Relaxed structures from a DFT study of an O vacancy near the interface of Hf0.5Zr0.5O2/SiO2 on Si(001)

They can include metastable forms and reference structures, such as a clean host or a free molecule. Learned potentials proposed many of the starting structures, and made any amorphous part.

A periodic cell (H4Hf17O129Si122Zr16, charge +1, net moment 1 μB), relaxed in r2SCAN:
288
Lattice="10.8885 0 0 0 10.8885 0 1.0861 -0.355 38.0228" pbc="T T T"
O 2.862 2.741 0.138
O 8.331 8.116 0.189
Si 4.038 3.869 0.305
Si 9.464 9.283 0.271
Si 1.601 1.744 0.427
Si 2.015 7.073 0.408
Si 4.12 9.402 0.437
Si 7.209 6.983 0.507
Si 7.516 1.8 0.563
Si 9.189 3.583 0.607
Si 2.837 0.064 1.627
Si 0.249 8.168 1.559
Si 8.488 0.03 1.725
Si 5.684 2.787 1.658
Si 3.037 5.475 1.74
Si 8.319 5.392 1.801
Si 5.646 8.206 1.761
Si 0.11 2.774 1.862
Si 4.284 1.388 2.99
Si 9.795 6.803 3.008
Si 1.542 9.544 3.018
Si 1.57 4.165 3.086
Si 4.357 6.812 3.148
Si 7.047 9.582 3.065
Si 9.795 1.303 3.205
Si 6.941 4.108 3.167
Si 5.641 0.037 4.401
Si 2.942 2.747 4.392
Si 2.925 8.198 4.406
Si 8.418 8.173 4.386
Si 0.267 -0.041 4.513
Si 8.362 2.714 4.455
Si 0.225 5.499 4.456
Si 5.661 5.471 4.55
Si 1.622 1.381 5.809
Si 6.995 1.37 5.801
Si 4.266 4.086 5.822
Si 9.747 4.099 5.793
Si 7.074 6.842 5.823
Si 1.581 6.851 5.802
Si 9.748 9.503 5.816
Si 4.3 9.551 5.784
Si 8.374 0.002 7.136
Si 2.967 0.025 7.184
Si 0.23 2.737 7.153
Si 5.651 2.735 7.162
Si 2.924 5.475 7.156
Si 8.409 5.456 7.186
Si 0.22 8.164 7.187
Si 5.678 8.197 7.159
Si 9.735 1.364 8.496
Si 1.578 4.119 8.521
Si 7.017 4.087 8.522
Si 4.311 6.812 8.512
Si 1.588 9.532 8.523
Si 7.042 9.553 8.533
Si 4.332 1.384 8.555
Si 9.76 6.812 8.567
Si 5.707 0.026 9.907
Si 11.075 -0.017 9.854
Si 8.368 2.707 9.874
Si 2.971 2.787 9.87
Si 11.116 5.448 9.92
Si 5.666 5.453 9.884
Si 2.97 8.181 9.881
Si 8.385 8.187 9.909
Si 1.58 1.374 11.108
Si 9.702 4.078 11.226
Si 4.365 9.529 11.238
Si 7.055 1.36 11.318
Si 4.337 4.114 11.3
Si 1.608 6.828 11.254
Si 7.002 6.826 11.251
Si 9.731 9.543 11.302
Si 2.972 0.071 12.449
Si 11.082 2.648 12.47
Si 2.991 5.525 12.644
Si 8.354 5.466 12.591
Si 11.137 8.184 12.621
Si 8.359 -0.035 12.738
Si 5.701 2.734 12.677
Si 5.695 8.181 12.68
Si 1.56 4.037 13.735
Si 1.682 9.607 13.836
Si 4.313 1.302 13.944
Si 9.757 6.806 13.948
Si 9.811 1.326 13.986
Si 7.025 4.138 14.047
Si 4.266 6.925 14.114
Si 7.034 9.48 14.196
Si 2.671 2.511 15.073
Si 10.973 5.184 15.091
Si 8.746 3.001 15.197
Si 0.588 0.203 15.257
Si 3.321 8.803 15.303
Si 5.139 10.418 15.284
Si 5.866 5.764 15.366
Si 8.271 7.825 15.482
O 1.611 1.409 15.676
O 9.88 4.09 15.71
O 7.084 6.758 15.812
H 0.889 5.815 16.165
O 3.163 3.318 16.405
O 8.148 2.263 16.525
H 5.407 -0.017 16.68
O 11.264 10.31 16.713
O 5.148 5.419 16.795
O 2.572 8.749 16.82
O 8.973 8.043 16.969
Si 1.288 9.327 17.626
Si 2.699 3.337 17.944
Si 7.909 2.74 18.044
O 10.099 5.821 17.971
O 6.614 3.702 18.068
O 1.168 3.895 18.096
Si 5.363 4.71 18.218
Si 9.82 7.404 18.199
O 11.266 8.154 18.251
O 2.829 1.802 18.516
O 9.335 3.373 18.558
O 3.903 4.138 18.689
Si 10.597 4.425 18.651
O 7.418 1.469 18.891
O 1.832 10.138 19
O 5.846 5.695 19.418
Si 2.06 0.826 19.499
O 9.044 7.588 19.636
O 0.582 1.447 19.703
O 6.783 9.903 19.755
Si 7.635 0.372 20.037
O 9.253 0.113 20.055
O 10.836 4.742 20.218
Si 10.334 1.054 20.775
O 2.742 0.506 20.946
Si 6.383 5.253 20.886
O 7.846 4.601 20.978
O 4.136 8.191 20.999
Si 9.351 7.949 21.204
Hf 6.082 8.745 21.166
O 10.616 8.895 21.253
O 7.28 0.923 21.5
O 5.401 4.109 21.538
O 3.369 5.639 21.485
Zr 1.591 9.502 21.501
O 9.761 2.346 21.566
Zr 9.684 4.465 21.742
O 6.409 6.681 21.684
Si 3.352 7.165 21.998
O 1.818 7.631 21.966
O 8.033 8.554 22.02
O 11.085 0.36 22.072
O 9.498 6.586 22.137
O 2.865 3.128 22.246
Si 3.96 4.321 22.207
O 5.494 10.075 22.489
Hf 3.205 1.069 22.974
O 2.764 9.953 23.107
O 11.043 3.937 23.223
O 5.012 1.893 23.261
Hf 6.663 0.847 23.357
Zr 7.759 6.772 23.505
O 3.945 7.299 23.526
Hf 10.453 1.697 23.579
O 3.86 4.655 23.84
O 1.59 1.8 23.912
O 8.339 2.092 23.862
O 8.799 4.846 23.925
O 6.459 5.218 23.87
Hf 1.951 3.823 24.196
Zr 4.646 9.283 24.287
O 6.19 7.771 24.38
O 1.319 5.91 24.672
O 6.517 10.259 24.75
O 10.309 0.177 24.777
Zr 7.349 3.602 24.903
Hf 5.016 6.079 24.991
O 3.782 0.433 25.061
Zr 10.362 5.323 25.195
O 8.956 7.055 25.28
O 6.416 1.758 25.53
O 11.056 3.459 25.615
O 3.341 8.577 25.795
O 5.543 4.153 25.918
O 2.697 3.104 25.956
Zr 4.547 2.345 26.214
Hf 1.9 7.132 26.272
O 3.511 5.925 26.468
O 6.511 6.39 26.482
O 8.548 9.756 26.643
Zr 6.649 -0.203 26.702
Hf 10.433 10.559 26.66
O 8.068 3.839 26.751
O 1.017 9.034 26.796
Zr 2.986 10.342 26.814
O 1.494 0.765 26.855
O 11.057 6.02 26.987
Hf 8.122 7.726 27.02
O 9.995 1.548 27.203
Hf 0.961 2.681 27.356
O 4.71 0.705 27.481
O 6.381 8.837 27.66
Zr 6.479 4.872 27.828
O 7.268 1.132 28.181
O 4.971 3.302 28.169
O 9.805 7.861 28.186
O 2.178 7.129 28.324
Hf 8.813 2.548 28.418
O 10.347 3.908 28.362
O 8.115 6.051 28.401
O 2.29 3.788 28.463
Zr 3.349 5.551 28.641
O 2.7 9.772 28.826
Hf 10.031 5.856 28.915
O 5.237 6.303 28.915
O 10.533 10.372 28.903
Zr 11.612 8.61 29.019
Zr 5.637 1.701 29.35
O 0.946 1.878 29.442
O 7.244 3.503 29.439
Hf 5.668 8.328 29.494
O 5.355 10.447 29.837
O 3.709 1.484 29.979
O 11.133 6.976 30.205
O 9.226 1.923 30.299
Hf 2.37 2.955 30.365
O 7.31 8.15 30.42
O 3.007 5.058 30.509
Zr 10.826 0.527 30.623
Hf 3.443 10.344 30.559
O 9.528 4.751 30.842
O 4.261 8.434 30.921
O 0.968 9.425 30.933
O 5.793 2.567 31.328
Zr 7.887 3.306 31.466
O 1.963 0.912 31.695
O 1.022 3.754 31.723
Si 7.699 8.428 31.975
Si 10.55 4.563 32.073
O 7.05 5 32.147
O 3.45 3.351 32.244
O 9.183 7.907 32.197
Hf 11.182 7.92 32.232
O 7.456 9.988 32.304
O 9.858 0.136 32.352
O 2.371 7.236 32.377
Si 4.823 2.615 32.647
Zr 2.498 5.203 32.611
O 7.777 1.736 32.66
O 11.196 5.874 32.743
O 6.501 7.645 32.839
O 3.187 9.868 32.755
Si 8.373 0.274 32.979
O 4.292 1.124 33.028
Si 2.765 0.515 33.086
O 4.72 5.997 33.058
Hf 4.037 7.993 33.059
O 9.744 3.627 33.156
Si 6.369 5.993 33.194
O 5.45 3.356 33.955
O 11.17 8.762 34.013
O 1.933 0.804 34.403
O 8.193 0.088 34.593
O 2.433 5.244 34.552
O 7.186 5.874 34.593
Si 9.973 3.457 34.822
O 3.401 7.667 34.907
O 11.504 2.906 35.144
O 8.779 2.511 35.315
O 9.25 7.492 35.312
O 3.479 2.584 35.416
O 9.623 4.929 35.377
Si 1.955 1.981 35.536
Si 5.108 2.835 35.487
Si 10.736 8.181 35.455
Si 7.793 1.256 35.645
O 6.185 1.6 35.625
Si 8.481 6.087 35.571
Si 2.434 6.512 35.566
O 11.811 7.029 35.814
O 5.44 3.845 36.72
O 10.792 9.262 36.69
O 1.869 1.292 36.997
O 2.863 5.938 37.016
O 8.172 0.789 37.132
O 7.86 6.026 37.066
H 5.856 9.615 37.247
H 10.761 3.647 37.298
O 4.125 7.91 37.976

A periodic cell (H4Hf17O129Si122Zr16, charge +2), relaxed in r2SCAN:
288
Lattice="10.8885 0 0 0 10.8885 0 1.0861 -0.355 38.0228" pbc="T T T"
O 2.87 2.724 0.119
O 8.343 8.099 0.18
Si 4.046 3.85 0.309
Si 9.47 9.271 0.287
Si 1.616 1.721 0.427
Si 2.023 7.063 0.42
Si 4.127 9.388 0.442
Si 7.219 6.971 0.519
Si 7.519 1.785 0.586
Si 9.19 3.564 0.617
Si 2.845 0.047 1.635
Si 0.253 8.154 1.57
Si 8.491 0.012 1.739
Si 5.686 2.771 1.67
Si 3.042 5.457 1.742
Si 8.324 5.376 1.809
Si 5.651 8.19 1.765
Si 0.119 2.753 1.857
Si 4.285 1.372 2.999
Si 9.798 6.786 3.016
Si 1.546 9.53 3.026
Si 1.572 4.147 3.087
Si 7.048 9.563 3.074
Si 9.801 1.288 3.21
Si 6.943 4.094 3.175
Si 4.361 6.795 3.151
Si 5.642 0.019 4.408
Si 2.941 2.73 4.397
Si 2.927 8.179 4.41
Si 8.418 8.155 4.392
Si 8.364 2.696 4.46
Si 0.227 5.479 4.459
Si 0.269 10.831 4.52
Si 5.661 5.455 4.556
Si 1.622 1.365 5.814
Si 6.996 1.353 5.805
Si 4.264 4.069 5.824
Si 9.748 4.081 5.798
Si 1.581 6.832 5.805
Si 7.073 6.825 5.829
Si 4.3 9.533 5.789
Si 9.747 9.485 5.82
Si 8.371 -0.018 7.139
Si 2.965 0.008 7.186
Si 0.228 2.718 7.158
Si 5.648 2.717 7.163
Si 8.407 5.438 7.188
Si 2.92 5.455 7.16
Si 0.217 8.144 7.188
Si 5.676 8.179 7.163
Si 9.732 1.343 8.497
Si 1.574 4.1 8.527
Si 7.013 4.069 8.521
Si 4.306 6.794 8.512
Si 1.583 9.514 8.522
Si 7.038 9.534 8.539
Si 4.328 1.368 8.556
Si 9.756 6.793 8.569
Si 5.701 0.012 9.908
Si 11.07 -0.038 9.855
Si 8.361 2.686 9.87
Si 2.964 2.766 9.877
Si 5.659 5.432 9.883
Si 11.109 5.428 9.923
Si 2.962 8.163 9.877
Si 8.382 8.165 9.913
Si 1.571 1.352 11.116
Si 9.694 4.053 11.223
Si 6.994 6.801 11.248
Si 4.351 9.517 11.23
Si 7.05 1.345 11.317
Si 4.332 4.096 11.303
Si 1.6 6.813 11.251
Si 9.728 9.524 11.304
Si 2.959 0.047 12.459
Si 11.069 2.626 12.476
Si 8.34 5.431 12.587
Si 2.979 5.509 12.638
Si 11.131 8.162 12.625
Si 8.355 -0.05 12.734
Si 5.696 2.716 12.681
Si 5.682 8.17 12.659
Si 1.547 4.022 13.732
Si 4.307 1.284 13.943
Si 9.743 6.773 13.932
Si 1.669 9.582 13.856
Si 9.801 1.302 14
Si 7.018 4.111 14.063
Si 4.257 6.92 14.092
Si 7.018 9.466 14.172
Si 2.662 2.497 15.061
Si 10.954 5.158 15.091
Si 8.737 2.969 15.222
Si 0.586 0.189 15.274
Si 5.854 5.765 15.338
Si 3.324 8.785 15.31
Si 5.135 10.402 15.283
Si 8.25 7.809 15.434
O 1.606 1.402 15.681
O 9.872 4.062 15.741
O 7.072 6.747 15.824
H 0.87 5.796 16.162
O 3.146 3.302 16.406
O 8.157 2.223 16.569
H 5.412 -0.039 16.681
O 5.078 5.439 16.75
O 11.294 10.326 16.761
O 8.987 8.068 16.903
O 2.592 8.735 16.85
Si 1.305 9.313 17.643
Si 2.668 3.336 17.932
O 6.584 3.743 17.988
O 10.067 5.835 17.956
Si 7.867 2.769 18.051
O 1.132 3.884 18.1
Si 9.801 7.425 18.139
Si 5.314 4.723 18.158
O 11.259 8.149 18.255
O 2.801 1.81 18.543
O 9.289 3.401 18.592
Si 10.565 4.441 18.627
O 3.867 4.151 18.677
O 7.315 1.578 18.987
O 1.862 10.104 19.058
O 5.807 5.706 19.358
Si 2.034 0.82 19.504
O 11.404 1.366 19.646
O 8.972 7.637 19.551
O 6.603 10.032 19.886
O 9.105 0.143 20.102
Si 7.501 0.488 20.139
O 10.818 4.776 20.201
Si 10.259 1.055 20.726
Si 6.345 5.294 20.823
O 2.679 0.564 20.994
O 7.795 4.618 20.993
Si 9.305 8.005 21.097
O 10.571 8.957 21.105
Hf 6.052 8.823 21.301
O 9.749 2.379 21.507
O 5.306 4.221 21.512
Zr 1.495 9.584 21.509
O 7.209 1.05 21.619
O 6.408 6.748 21.561
O 4.08 8.291 21.567
Zr 9.661 4.485 21.703
O 3.24 5.762 21.692
O 11.019 0.374 22.043
O 9.453 6.639 22.026
O 8.018 8.639 21.966
O 1.617 7.726 22.137
O 2.865 3.183 22.299
Si 3.918 4.407 22.273
Si 3.114 7.224 22.329
O 5.448 10.288 22.566
Hf 3.178 1.17 23.018
O 11.024 3.934 23.226
O 2.67 10.042 23.169
Zr 7.748 6.804 23.37
Hf 6.632 0.923 23.506
Hf 10.432 1.755 23.502
O 4.99 2.028 23.529
O 6.473 5.222 23.803
O 1.559 1.862 23.946
O 8.371 2.189 23.853
O 3.843 4.731 23.905
O 8.81 4.932 23.89
O 3.479 7.371 23.969
O 5.98 7.789 24.028
Zr 4.506 9.343 24.157
Hf 1.907 3.898 24.293
O 10.3 0.274 24.752
O 1.291 6.062 24.814
Zr 7.414 3.682 24.936
O 6.297 10.259 24.903
Hf 5.102 6.098 24.99
O 8.897 7.343 24.975
O 3.742 0.432 25.057
Zr 10.269 5.545 25.157
O 6.596 1.77 25.582
O 11.168 3.765 25.733
O 2.778 3.104 25.943
O 5.584 4.183 25.886
Hf 2.235 7.408 26.01
Zr 4.651 2.34 26.109
O 3.76 8.8 26.058
O 6.669 6.398 26.374
O 3.639 6.044 26.473
Hf 10.539 -0.22 26.624
O 1.139 9.137 26.619
O 8.691 9.746 26.598
Zr 6.874 -0.231 26.802
O 8.061 3.882 26.818
O 1.517 0.875 26.875
Zr 3.025 10.509 26.921
O 9.935 6.103 26.958
Hf 8.323 7.646 26.959
O 10.026 1.663 27.164
O 4.801 0.662 27.411
Hf 0.979 2.79 27.384
O 6.546 8.834 27.653
Zr 6.479 4.914 27.868
O 1.864 7.034 28.009
O 5.074 3.222 28.086
O 7.37 1.126 28.236
Hf 8.868 2.626 28.447
O 2.385 3.831 28.427
O 9.771 7.98 28.398
O 10.398 4.018 28.455
Zr 3.225 5.666 28.612
O 7.921 6.177 28.615
O 5.145 6.35 28.836
O 2.712 9.737 28.842
O 10.642 10.449 28.835
Zr 11.597 8.61 29.019
Hf 9.862 5.911 29.084
Zr 5.684 1.718 29.344
O 0.976 1.953 29.433
O 7.269 3.539 29.449
Hf 5.75 8.312 29.467
O 5.403 10.441 29.782
O 3.741 1.491 29.923
O 11.201 6.948 30.221
O 9.271 1.969 30.315
Hf 2.417 2.996 30.352
O 2.989 5.124 30.477
O 7.326 8.161 30.482
Zr 10.873 0.554 30.617
Hf 3.52 10.336 30.553
O 9.514 4.779 30.923
O 4.317 8.432 30.885
O 0.914 9.425 30.924
O 5.826 2.555 31.317
Zr 7.909 3.305 31.509
O 1.991 0.915 31.655
O 1.052 3.765 31.715
Si 7.719 8.423 32.033
Si 10.585 4.558 32.117
O 3.501 3.382 32.194
O 7.043 4.996 32.152
O 9.199 7.873 32.218
O 9.882 0.152 32.324
Hf 11.199 7.923 32.257
O 2.402 7.255 32.376
O 7.489 9.982 32.355
Si 4.85 2.62 32.636
Zr 2.533 5.224 32.622
O 7.796 1.729 32.675
O 3.212 9.87 32.712
O 11.233 5.874 32.771
O 6.51 7.643 32.885
Si 8.415 0.276 33
O 4.301 1.127 32.98
Si 2.777 0.516 33.059
O 4.73 5.997 33.058
Hf 4.07 7.998 33.074
O 9.778 3.609 33.179
Si 6.38 5.984 33.219
O 5.468 3.349 33.947
O 11.173 8.781 34.02
O 1.945 0.799 34.373
O 8.265 0.094 34.611
O 2.464 5.25 34.551
O 7.211 5.849 34.601
Si 10.003 3.45 34.856
O 3.428 7.67 34.903
O 11.536 2.895 35.15
O 8.797 2.518 35.337
O 9.264 7.487 35.308
O 3.504 2.558 35.389
O 9.657 4.932 35.382
Si 1.98 1.958 35.535
Si 5.131 2.815 35.487
Si 10.743 8.187 35.466
O 6.212 1.581 35.598
Si 8.504 6.079 35.587
Si 2.454 6.517 35.576
Si 7.823 1.251 35.663
O 11.831 7.036 35.789
O 5.459 3.823 36.717
O 10.803 9.258 36.701
O 1.898 1.254 36.983
O 2.871 5.935 37.017
O 8.178 0.78 37.148
O 7.874 6.013 37.071
H 5.86 9.603 37.25
H 10.747 3.619 37.298
O 4.129 7.899 37.975

A periodic cell (H4Hf17O129Si122Zr16, charge +2), relaxed in r2SCAN:
288
Lattice="10.8885 0 0 0 10.8885 0 1.0861 -0.355 38.0228" pbc="T T T"
O 2.872 2.729 0.11
O 8.341 8.1 0.181
Si 4.045 3.855 0.312
Si 9.468 9.271 0.297
Si 1.612 1.732 0.415
Si 2.016 7.058 0.427
Si 4.119 9.384 0.442
Si 7.221 6.967 0.517
Si 7.521 1.789 0.571
Si 9.189 3.567 0.611
Si 2.835 0.047 1.628
Si 0.247 8.148 1.577
Si 8.479 0.013 1.736
Si 5.683 2.765 1.663
Si 3.035 5.453 1.749
Si 8.32 5.373 1.811
Si 5.645 8.184 1.762
Si 0.114 2.751 1.854
Si 4.278 1.368 2.995
Si 9.791 6.781 3.022
Si 1.541 9.529 3.026
Si 1.564 4.141 3.091
Si 7.039 9.559 3.073
Si 9.793 1.285 3.207
Si 6.937 4.088 3.174
Si 4.356 6.792 3.154
Si 5.631 0.012 4.407
Si 2.933 2.723 4.399
Si 8.407 8.149 4.394
Si 2.92 8.175 4.412
Si 8.357 2.69 4.461
Si 0.218 5.472 4.464
Si 0.258 10.826 4.519
Si 5.653 5.447 4.557
Si 6.986 1.345 5.806
Si 1.611 1.357 5.816
Si 4.255 4.062 5.827
Si 9.737 4.073 5.803
Si 1.573 6.826 5.808
Si 7.062 6.817 5.831
Si 4.29 9.527 5.793
Si 9.737 9.479 5.822
Si 8.359 -0.028 7.143
Si 2.952 -0.002 7.19
Si 0.216 2.708 7.163
Si 5.637 2.707 7.166
Si 2.909 5.446 7.164
Si 8.394 5.429 7.193
Si 0.205 8.135 7.191
Si 5.664 8.169 7.167
Si 9.719 1.332 8.503
Si 1.562 4.09 8.531
Si 7 4.058 8.527
Si 4.293 6.784 8.519
Si 1.57 9.504 8.528
Si 7.025 9.523 8.543
Si 4.315 1.358 8.56
Si 9.744 6.783 8.573
Si 11.055 -0.051 9.863
Si 5.686 -0.002 9.912
Si 8.346 2.674 9.876
Si 2.95 2.753 9.883
Si 5.643 5.418 9.89
Si 11.094 5.415 9.927
Si 2.946 8.15 9.884
Si 8.366 8.15 9.92
Si 1.556 1.341 11.123
Si 9.68 4.04 11.23
Si 4.336 9.504 11.236
Si 7.032 1.331 11.323
Si 4.315 4.081 11.312
Si 1.584 6.797 11.257
Si 6.979 6.785 11.258
Si 9.711 9.508 11.311
Si 2.943 0.034 12.465
Si 11.053 2.613 12.485
Si 8.323 5.41 12.599
Si 2.959 5.491 12.648
Si 11.112 8.143 12.632
Si 8.336 -0.066 12.74
Si 5.678 2.698 12.691
Si 5.663 8.152 12.666
Si 1.526 4.007 13.749
Si 9.723 6.755 13.943
Si 1.652 9.566 13.855
Si 4.286 1.27 13.957
Si 9.782 1.286 14.004
Si 7.002 4.087 14.079
Si 4.237 6.901 14.1
Si 6.996 9.45 14.178
Si 2.64 2.48 15.081
Si 10.928 5.138 15.109
Si 8.718 2.94 15.246
Si 0.564 0.168 15.273
Si 5.831 5.741 15.348
Si 3.299 8.766 15.315
Si 5.112 10.383 15.291
Si 8.224 7.792 15.439
O 1.584 1.378 15.691
O 9.849 4.039 15.759
O 7.047 6.728 15.825
H 0.838 5.778 16.183
O 3.115 3.282 16.43
O 8.153 2.178 16.592
H 5.392 -0.061 16.689
O 11.257 10.297 16.75
O 5.064 5.408 16.762
O 2.557 8.711 16.847
O 8.954 8.052 16.908
Si 1.27 9.291 17.64
Si 2.638 3.327 17.957
O 6.546 3.677 17.978
O 10.02 5.816 17.978
Si 7.841 2.723 18.073
O 1.1 3.874 18.116
Si 9.763 7.411 18.149
Si 5.303 4.688 18.169
O 11.225 8.126 18.252
O 2.758 1.804 18.573
O 9.254 3.377 18.614
Si 10.527 4.421 18.642
O 3.846 4.14 18.696
O 7.282 1.541 19.024
O 1.827 10.092 19.04
O 5.845 5.664 19.35
Si 1.993 0.791 19.513
O 8.927 7.64 19.555
O 11.371 1.335 19.708
O 6.55 10.011 19.981
O 9.067 0.15 20.173
Si 7.462 0.468 20.196
O 10.799 4.762 20.213
Si 10.226 1.054 20.804
Si 6.387 5.323 20.831
O 2.664 0.51 20.993
O 7.824 4.632 21.058
Si 9.262 8.024 21.096
O 10.535 8.966 21.073
Hf 6.007 8.832 21.429
O 5.34 4.256 21.526
O 6.422 6.796 21.518
O 9.755 2.393 21.578
Zr 1.432 9.59 21.561
O 7.16 1.025 21.678
O 3.202 5.741 21.702
O 4.036 8.286 21.682
Zr 9.702 4.519 21.756
O 9.432 6.669 22.034
O 8.008 8.684 22.006
O 10.976 0.349 22.11
O 1.546 7.7 22.136
O 2.956 3.13 22.273
Si 3.942 4.407 22.262
Si 3.034 7.194 22.36
O 5.248 10.426 22.621
Hf 3.299 1.097 22.957
O 11.075 3.907 23.213
O 2.594 10.022 23.219
Zr 7.81 6.892 23.432
Hf 6.637 0.892 23.579
Hf 10.478 1.767 23.599
O 5.042 2.09 23.685
O 6.501 5.291 23.789
O 1.664 1.764 23.852
O 8.37 2.201 23.855
O 3.855 4.713 23.899
O 5.85 7.809 23.904
O 3.322 7.3 24.017
O 8.891 5.022 24.069
Hf 1.943 3.792 24.241
Zr 4.409 9.307 24.178
O 10.306 0.261 24.819
Zr 7.361 3.702 24.819
O 6.327 10.21 24.908
Hf 5.074 6.116 24.971
O 8.615 7.674 25
O 3.789 0.37 25.082
O 1.19 5.677 25.137
O 6.653 1.748 25.647
O 11.123 3.154 25.555
Zr 10.181 4.952 25.605
O 5.607 4.184 25.869
O 2.783 3.061 25.964
Hf 2.118 7.273 26.032
Zr 4.669 2.314 26.071
O 3.696 8.709 26.063
O 6.6 6.457 26.378
O 3.642 6.027 26.487
O 8.23 3.986 26.628
O 1.127 9.056 26.683
O 8.684 9.818 26.721
Hf 10.559 10.609 26.665
Zr 6.868 -0.178 26.803
O 1.57 0.771 26.904
O 9.961 6.367 26.888
Zr 3.086 10.425 26.942
Hf 8.28 7.737 26.97
O 10.078 1.576 27.298
O 4.823 0.673 27.423
Hf 1.078 2.661 27.397
O 6.498 8.877 27.663
Zr 6.487 4.963 27.821
O 1.827 6.941 28.046
O 5.097 3.259 28.072
O 10.462 4.124 28.111
O 7.4 1.195 28.241
Hf 8.908 2.651 28.429
O 2.424 3.802 28.431
O 9.761 8.041 28.496
Zr 3.263 5.628 28.599
O 7.97 6.158 28.562
O 5.186 6.337 28.841
O 2.777 9.691 28.871
O 10.715 10.45 28.888
Hf 9.921 5.996 29.014
Zr 11.638 8.614 29.053
Zr 5.706 1.769 29.33
O 0.997 1.984 29.436
O 7.306 3.583 29.399
Hf 5.755 8.324 29.476
O 5.441 10.462 29.806
O 3.769 1.504 29.919
O 11.226 6.963 30.247
O 9.331 2.036 30.277
Hf 2.459 3.008 30.366
O 3.021 5.121 30.48
O 7.342 8.136 30.469
Zr 10.922 0.561 30.638
Hf 3.571 10.35 30.573
O 9.586 4.776 30.815
O 4.35 8.441 30.913
O 0.959 9.44 30.963
O 5.836 2.635 31.293
Zr 7.933 3.35 31.468
O 2.031 0.933 31.657
O 1.078 3.77 31.71
Si 7.736 8.435 32.015
Si 10.608 4.577 32.062
O 7.101 5.043 32.136
O 3.513 3.397 32.217
O 9.218 7.901 32.219
O 9.883 0.184 32.308
Hf 11.218 7.94 32.272
O 7.498 10.001 32.305
O 2.422 7.273 32.394
O 7.794 1.751 32.606
Si 4.882 2.657 32.632
Zr 2.545 5.242 32.622
O 11.245 5.882 32.749
O 3.261 9.894 32.73
O 6.535 7.669 32.889
Si 8.404 0.301 32.961
O 4.349 1.153 32.964
O 4.761 6.011 33.05
Si 2.825 0.541 33.062
O 9.771 3.644 33.122
Hf 4.095 8.01 33.091
Si 6.409 6.008 33.211
O 5.497 3.381 33.946
O 11.184 8.805 34.032
O 1.979 0.822 34.364
O 2.478 5.264 34.549
O 8.24 0.121 34.569
O 7.224 5.864 34.599
Si 10.008 3.47 34.806
O 3.452 7.673 34.918
O 11.54 2.913 35.104
O 8.801 2.535 35.28
O 9.672 4.947 35.348
O 9.277 7.5 35.311
O 3.514 2.592 35.374
Si 1.99 1.99 35.518
Si 5.142 2.847 35.484
Si 10.755 8.201 35.474
Si 7.827 1.276 35.637
O 6.217 1.609 35.593
Si 8.52 6.089 35.581
Si 2.467 6.524 35.582
O 11.845 7.048 35.785
O 5.463 3.844 36.722
O 10.812 9.264 36.714
O 1.895 1.292 36.966
O 2.868 5.929 37.022
O 8.203 0.804 37.115
O 7.896 6.004 37.065
H 5.852 9.596 37.248
H 10.74 3.617 37.288
O 4.119 7.895 37.979
